According to r²SCAN, V12ZnSn3 (space group Pmmm) has a volume of 15 Å³ per atom. According to r2SCAN+rVV10, Na2TlCeSe4 (space group P2/m) has an electrons per atom (filled shells, Tl 6s) of 1.3, a band centre from the Fermi level (filled shells, Tl 6s) of -6.15 eV, an electrons per atom (filled shells, Tl 6p) of 1.4, an electrons per atom (filled shells, Ce 5d) of 1.9, an electrons per atom (filled shells, Ce 4f) of 1.1 and a band centre from the Fermi level (filled shells, Ce 4f) of -0.55 eV. According to r2SCAN+rVV10, K3Sc3ZrSe8 (space group R-3m) has an energy above hull of 1 meV/atom, a cohesive energy of 4.70 eV/atom and a density of 3.99 g/cm³. According to r2SCAN+U, BiCoPdO6 (space group P-31c) has a states at the Fermi level per eV per atom of its element (Bi 6s) of 0.003, a states at the Fermi level per eV per atom of its element (Bi 6p) of 0.002, a states at the Fermi level per eV per atom of its element (Co 3d) of 0.13, a states at the Fermi level per eV per atom of its element (Pd 4d) of 0.13 and a states at the Fermi level per eV per atom of its element (O 2p) of 0.096. Measurements on Ag2Se (β) find a band gap of 0.07 eV. At the HSE level, silver selenide (Ag2Se) (space group Cmcm) shows a calculated band gap of 1.4 eV. According to r2SCAN+U+rVV10, Tl3VCl6 (space group P21/c) has an electron effective mass of 6.10 electron masses. According to r2SCAN+rVV10, C16H18O2 (space group C2/c) has an electron density of states mass of 3.0 m_e, an effective density of conduction states at 300 K of 1.3e+20 per cm³, a distance to the next conduction band of 0.03 eV, a hole mass of 12 m_e, a hole density of states mass of 10 m_e and an effective density of valence states at 300 K of 8.3e+20 per cm³. At the r2SCAN+rVV10 level, Cs3TlNp2Se6 (space group C2/m) shows a formation energy of -1.5 eV per atom. According to r²SCAN, MnPd5Sn (space group P4/mmm) has an absorption of a small sphere in water (400 to 700 nm) of 15 μm²/μm³ and an absorption of a small sphere in water (700 to 1350 nm) of 5.6 μm²/μm³. According to r2SCAN shifted to the HSE06 gap, CsRb2ZnH5 (space group I4/mcm) has a refractive index at long wavelengths of 1.71, an electronic permittivity of 2.92, a refractive index at 589 nm of 1.75, a birefringence at long wavelengths of 0.023, a birefringence at 589 nm of 0.025 and a Abbe number of 23. At the r2SCAN shifted to the HSE06 gap level, YbP5O14 (space group C2/c) shows an onset of direct absorption at 1 per μm of 5.09 eV, a calculated onset above band gap of 0.08 eV, an onset of direct absorption at 10 per μm of 11.49 eV, a direct absorption at 589 nm of 0.00 per μm and an efficiency of an ideal solar cell 0.5 μm thick by direct absorption of 0.0 %. According to r2SCAN+rVV10, Rb2NaVSe4 (space group Fddd) has an electron density of states mass of 2.8 m_e, an effective density of conduction states at 300 K of 1.1e+20 per cm³, a distance to the next conduction band of 0.02 eV, a hole mass of 2.5 m_e, a hole density of states mass of 3.8 m_e and an effective density of valence states at 300 K of 1.9e+20 per cm³.